According to DFT (r2SCAN), ScIrPtAl (F-43m) has a formation energy of -1.08 eV per atom.

According to DFT (r2SCAN), MgRu4Sn3 (I4/mmm) has a formation energy of -0.16 eV per atom.

According to DFT (r2SCAN), Sc<sub>6</sub>PtCu<sub>5</sub> (Cmmm) has a formation energy of -0.46 eV per atom.

According to DFT (r2SCAN), Mg<sub>2</sub>Am<sub>3</sub>Sb<sub>3</sub>O<sub>14</sub> (R-3m) has a formation energy of -2.50 eV per atom.

At the r²SCAN+rVV10 level, GeAsTe<sub>3</sub> (P2<sub>1</sub>/m) shows a formation energy of 0.02 eV per atom.

At the DFT (r2SCAN) level, Sr<sub>2</sub>ScAsO<sub>6</sub> (Fm-3m) shows a formation energy of -2.89 eV per atom.

At the r²SCAN+rVV10 level, Li<sub>2</sub>CuIBr<sub>2</sub> (Cmc2<sub>1</sub>) shows a formation energy of -1.15 eV per atom.

According to r²SCAN+rVV10, C14H10N2O5Zn (P2/c) has a formation energy of -0.33 eV per atom.

At the DFT (r2SCAN) level, BaSm<sub>2</sub>Sc<sub>2</sub>O<sub>7</sub> (P4<sub>2</sub>/mnm) shows a formation energy of -3.69 eV per atom.

At the r²SCAN+U+rVV10 level, TlSrFe<sub>2</sub>Br<sub>8</sub> (P1) shows a formation energy of -1.12 eV per atom.

At the DFT (r2SCAN) level, Sc(HPO<sub>4</sub>)(H<sub>2</sub>PO<sub>4</sub>)·H<sub>2</sub>O (P2<sub>1</sub>/c) shows a formation energy of -2.05 eV per atom.

According to r²SCAN+rVV10, Y<sub>2</sub>PoS<sub>2</sub> (P-3m1) has a formation energy of -2.06 eV per atom.

At the r²SCAN+rVV10 level, La4YSe5 (I4/m) shows a formation energy of -2.22 eV per atom.

According to DFT (r2SCAN), SrMg<sub>2</sub>Rh<sub>2</sub>B (P4/mmm) has a formation energy of -0.42 eV per atom.

According to r²SCAN+rVV10, YAgTeS (R-3m) has a formation energy of -1.36 eV per atom.

According to r²SCAN+rVV10, Li2AgOsCl8 (P-1) has a formation energy of -1.14 eV per atom.

According to DFT (r2SCAN), half-Heusler TaCoSn (F-43m) has a formation energy of -0.25 eV per atom.

According to DFT (r2SCAN), Rb2Zn(N3)4 (Pca21) has a formation energy of 0.07 eV per atom.

According to r²SCAN+rVV10, K<sub>2</sub>Pu<sub>2</sub>VS<sub>6</sub> (C2/m) has a formation energy of -1.69 eV per atom.

According to DFT (r2SCAN), Mn<sub>2</sub>Zr<sub>3</sub>S<sub>8</sub> (C2/m) has a formation energy of -1.55 eV per atom.

According to DFT (r2SCAN), V<sub>4</sub>Mo<sub>3</sub>Mn (P4/mmm) has a formation energy of -0.13 eV per atom.

At the DFT (r2SCAN) level, ScNiRuZn (F-43m) shows a formation energy of -0.32 eV per atom.

According to DFT (r2SCAN), CaNiIn<sub>5</sub> (P4/mmm) has a formation energy of -0.32 eV per atom.

At the r²SCAN+rVV10 level, Cs<sub>3</sub>Y<sub>3</sub>ThTe<sub>8</sub> (R-3m) shows a formation energy of -1.62 eV per atom.